{"compound": "Pt2Cu", "space_group": "Fd-3m, #227", "method": "r²SCAN+SOC", "ΔHf [eV per atom]": 0.2}
{"compound": "Pt5Cu", "space_group": "Cmmm, #65", "method": "TPSS", "remark": "doubtful: it includes the strain energy of another functional's geometry", "ΔHf [eV per atom]": -0.1}
{"compound": "InTe2", "space_group": "P-3m1", "method": "PET-OMAD-S (machine-learned potential)", "remark": "doubtful: it includes the strain energy of another functional's geometry", "ΔHf [eV per atom]": -0.1}
{"compound": "Ba2GdReO6", "space_group": "Fm-3m", "method": "PBE+U", "ΔHf [eV per atom]": -3.0}
{"compound": "HgTi2C", "space_group": "R-3m, #166", "method": "DFT-PBEsol", "ΔHf [eV per atom]": -0.7}
{"compound": "ordered InP0.875As0.125", "space_group": "Fmm2, #42", "method": "MACE-MPA-0+D3(BJ) (machine-learned potential)", "ΔHf [eV per atom]": -0.2}
{"compound": "PdCoIn4", "space_group": "P4/mmm, #123", "method": "PET-OMat-S (machine-learned potential)", "ΔHf [eV per atom]": -0.2}
{"compound": "NbVInC", "space_group": "P-3m1, #164", "method": "r²SCAN+SOC", "ΔHf [eV per atom]": -0.5}